DFT (r2SCAN) predicts that GaSc4YN6 (No. 164) has a compression modulus of 204 GPa.

DFT-PBEsol gives ordered LiInSe1.5Te0.5 (No. 5) a compression modulus of 31 GPa.

DFT-PBEsol gives cadmium metaarsenate (No. 162) a compression modulus of 143 GPa.

DFT-PBEsol gives La2Si2Te (No. 166) a compression modulus of 72 GPa.

DFT (r2SCAN) gives InZn3LaSr (No. 156) a compression modulus of 45 GPa.

EAM (force field) gives FeNi7 (Fm-3m) a compression modulus of 171 GPa.

DFT-PBEsol gives CuKC2 (No. 123) a compression modulus of 36 GPa.

hybrid DFT (HSE06) gives AuNiPt8 (No. 83) (remark: doubtful) a compression modulus of 237 GPa.

PET-OMat-S (machine-learned potential) predicts that Mo3V2 (No. 166) has a compression modulus of 226 GPa.

DFT-PBEsol predicts that Ga2Zn2O5 (No. 160) has a compression modulus of 175 GPa.

DFT-PBEsol gives Ti3Mo5 (Im-3m) a compression modulus of 210 GPa.

DFT-PBEsol predicts that WRh7 (Fm-3m) has a compression modulus of 307 GPa.

DFT-PBEsol gives BaCd2O3 (P-3m1) a compression modulus of 113 GPa.

SevenNet-0 (machine-learned potential) predicts that Al2Ga2PAsSb2 (Amm2) has a compression modulus of 54 GPa.

MACE-MPA-0 (machine-learned potential) predicts that K6B2AsP3 (P1) has a compression modulus of 19 GPa.

DFT-PBEsol gives Ga6N5P (No. 157) a compression modulus of 161 GPa.

DFT-PBEsol gives Au4Cu3 (I4/mmm) a compression modulus of 170 GPa.

DFT-PBEsol gives W3Si2Ge4 (No. 5) a compression modulus of 203 GPa.

DFT-PBEsol predicts that Ra2Rb2O3 (No. 12) has a compression modulus of 27 GPa.

PET-OMAD-S (machine-learned potential) gives AlZnCuSc (No. 216) a compression modulus of 97 GPa.

MACE-MPA-0 (machine-learned potential) predicts that Y2Zn4Al3Ga (C222) has a compression modulus of 86 GPa.

DFT-PBEsol predicts that Ir2HfTiY (No. 119) has a compression modulus of 153 GPa.

DFT-PBEsol predicts that GaPSSe3 (No. 1) has a compression modulus of 22 GPa.

PET-MAD-S 1.6 (machine-learned potential) gives ordered Zn1.5Cd0.5AlPN4 (No. 1) a compression modulus of 185 GPa.